formula	case	functional	remark	result
unsupported 6-cation-layer HfO2 (010) slab cleaved from the antipolar Pbca phase	indexed on a 10.0 × 5.2 × 5.0 Å cell, at -3% biaxial strain, bare	r2SCAN+rVV10	not checked against measurements; the k-mesh can miss a band edge	electron affinity from the bulk CBM, averaged over both surfaces 3.40 eV
free-standing rutile (P42/mnm) TiO2(100) slab with 8 cation layers	bare	one-shot HSE06 on r2SCAN+rVV10 orbitals and geometries	not checked against measurements; one-shot gaps come out too wide in this compound; the k-mesh can miss a band edge	electron affinity from the bulk CBM, averaged over both surfaces 4.58 eV
free-standing (111) slab of polar orthorhombic (Pca21) Hf0.5Zr0.5O2 with 2 cation layers	polar axis c, Hf and Zr in alternate planes, with 1 × (OH⁻ added on the positive face and H⁺ added on the negative face) per 45 Å² cell	r2SCAN+rVV10	not checked against measurements; sensitive to the arrangement of H; the k-mesh can miss a band edge	electron affinity E_vac − EC (bulk EC, surface with positive bound polarization charge) 2.42 eV; E_vac − E_CBM(bulk) at the negative polar face 2.02 eV
a free-standing (011) film of 8 cation layers cut from polar orthorhombic (Pca21) ZrO2	polar axis c, with 1 × (F⁻ added on the positive face and O replaced by F on the negative face) per 38 Å² cell	r2SCAN+rVV10	not checked against measurements; the k-mesh can miss a band edge	electron affinity E_vac − EC (bulk EC, surface with positive bound polarization charge) 4.11 eV; E_vac − E_CBM(bulk) at the negative polar face 2.15 eV
unsupported (-201) thin film of β-phase (C2/m) Ga2O3 with a thickness of 6 cation layers	indexed on a 12.2 × 3.0 × 5.8 Å cell, 2×1 cell, with 2 × (O replaced by NH) on each face per 45 Å² cell	r2SCAN+rVV10	not checked against measurements; sensitive to the arrangement of H; the k-mesh can miss a band edge	electron affinity from the bulk CBM, averaged over both surfaces 4.04 eV